Calculated properties

Calculations on Mn-for-Ni substitution at the (110) twin boundary of MnP-structure NiSi (solute concentration per unit boundary area: 1.47 nm⁻²) with GGA-PBEsol (remark: not checked against measurements) yield an energy of segregation from the same kind of site in bulk NiSi to the most stable site (negative if bound) of -0.09 eV.